{"compound": "TaWCo6", "space_group": "P-6m2", "system": "+0.75% biaxial strain in the (0001) plane", "method": "DFT (LDA)", "out-of-plane strain ε⊥ for the (0001) orientation [%]": -0.486}
{"compound": "trigonal Cd4Zn2S3Se3", "space_group": "P3m1, #156", "system": "+0.75% biaxial strain in the (0001) plane", "method": "DFT-PBE", "out-of-plane strain ε⊥ for the (0001) orientation [%]": -0.548}
{"compound": "Pt6TiSi2", "space_group": "P-6", "system": "-1% biaxial strain in the (0001) plane", "method": "DFT (r2SCAN)", "out-of-plane strain ε⊥ for the (0001) orientation [%]": 1.646}
{"compound": "rhombohedral Hf3W3Ga2", "space_group": "R32, #155", "system": "+1% biaxial strain in the (0001) plane", "method": "DFT-PBE", "out-of-plane strain ε⊥ for the (0001) orientation [%]": -1.089}
{"compound": "trigonal ScInAlN3", "space_group": "P3m1, #156", "system": "-0.5% biaxial strain in the (0001) plane", "method": "DFT-PBEsol", "out-of-plane strain ε⊥ for the (0001) orientation [%]": 0.225}
{"compound": "GaBP2", "space_group": "R3m", "system": "-4.5% biaxial strain in the (0001) plane", "method": "DFT (r2SCAN)", "out-of-plane strain ε⊥ for the (0001) orientation [%]": 1.595}
{"compound": "trigonal FeCoNi", "space_group": "P3m1, #156", "system": "+1% biaxial strain in the (0001) plane", "method": "DFT-PBE", "out-of-plane strain ε⊥ for the (0001) orientation [%]": -0.658}
{"compound": "rhombohedral ScBi2TiO6", "space_group": "R3, #146", "system": "-3% biaxial strain in the (0001) plane", "method": "DFT-PBE", "out-of-plane strain ε⊥ for the (0001) orientation [%]": 5.573}
{"compound": "Cd3S2Te", "space_group": "P3m1", "system": "-2% biaxial strain in the (0001) plane", "method": "DFT (LDA)", "out-of-plane strain ε⊥ for the (0001) orientation [%]": 1.814}
{"compound": "2H-ZnSe", "system": "+1.5% biaxial strain in the (0001) plane", "method": "DFT-PBEsol", "out-of-plane strain ε⊥ for the (0001) orientation [%]": -0.890}
{"compound": "trigonal CdHgZnTe3", "space_group": "P3m1, #156", "system": "-3.6% biaxial strain in the (0001) plane", "method": "DFT-PBEsol", "out-of-plane strain ε⊥ for the (0001) orientation [%]": 2.897}
{"compound": "trigonal ordered PtS0.25SeTe0.75", "space_group": "P3m1, #156", "system": "-0.75% biaxial strain in the (0001) plane", "method": "PBE+D3(BJ)", "out-of-plane strain ε⊥ for the (0001) orientation [%]": 0.967}
{"compound": "trigonal TaMo3S4Se4", "space_group": "P3m1, #156", "system": "-2% biaxial strain in the (0001) plane", "method": "rev-vdW-DF2", "out-of-plane strain ε⊥ for the (0001) orientation [%]": 0.870}
{"compound": "rhombohedral TiTaC2", "space_group": "R-3m, #166", "system": "+0.5% biaxial strain in the (0001) plane", "method": "DFT-PBEsol", "out-of-plane strain ε⊥ for the (0001) orientation [%]": -0.322}
{"compound": "hexagonal ScTaMn4", "space_group": "P-6m2, #187", "system": "+0.8% biaxial strain in the (0001) plane", "method": "DFT-PBEsol", "out-of-plane strain ε⊥ for the (0001) orientation [%]": -0.810}
{"compound": "Mg3P2", "space_group": "P-3m1", "system": "-0.5% biaxial strain in the (0001) plane", "method": "DFT-PBEsol", "out-of-plane strain ε⊥ for the (0001) orientation [%]": 0.317}
{"compound": "trigonal InGaAlSb3", "space_group": "P3m1, #156", "system": "-3.6% biaxial strain in the (0001) plane", "method": "DFT-PBEsol", "out-of-plane strain ε⊥ for the (0001) orientation [%]": 2.070}
{"compound": "trigonal ordered Cd0.25Hg0.25Zn0.5S", "space_group": "P3m1, #156", "system": "-1% biaxial strain in the (0001) plane", "method": "DFT-PBE", "out-of-plane strain ε⊥ for the (0001) orientation [%]": 0.692}
{"compound": "CdCl2-type NiCl2", "system": "+2% biaxial strain in the (0001) plane", "method": "r2SCAN+rVV10", "out-of-plane strain ε⊥ for the (0001) orientation [%]": -1.312}
{"compound": "trigonal NbSiC2", "space_group": "P3m1, #156", "system": "+2% biaxial strain in the (0001) plane", "method": "DFT-PBE", "out-of-plane strain ε⊥ for the (0001) orientation [%]": -1.127}
{"compound": "rhombohedral Li2NbBiO6", "space_group": "R-3, #148", "system": "+2.25% biaxial strain in the (0001) plane", "method": "DFT-PBE", "out-of-plane strain ε⊥ for the (0001) orientation [%]": -2.079}
{"compound": "trigonal PtS2", "space_group": "P-3m1, #164", "system": "+1% biaxial strain in the (0001) plane", "method": "PBE+D3(BJ)", "out-of-plane strain ε⊥ for the (0001) orientation [%]": -1.516}
{"compound": "rhombohedral ordered In0.4Al0.6P0.6As0.4", "space_group": "R3m, #160", "system": "+2.4% biaxial strain in the (0001) plane", "method": "DFT-PBEsol", "out-of-plane strain ε⊥ for the (0001) orientation [%]": -1.320}
{"compound": "hexagonal VMoN2", "space_group": "P-6m2, #187", "system": "+1% biaxial strain in the (0001) plane", "method": "DFT-PBEsol", "out-of-plane strain ε⊥ for the (0001) orientation [%]": -0.500}